InP, S(P)-H(i), charge 0, C3v symmetry
functional: DFT-r2SCAN
remark: the structure may be metastable in r2SCAN
defect bond length d_H-In from a single-k-point calculation in the 64-site supercell: 1.874 Å
mean S–In distance over 3 neighbors of the defect S atom in a 64-site cell with one k-point: 2.584 Å
net spin magnetic moment: 0 Bohr magnetons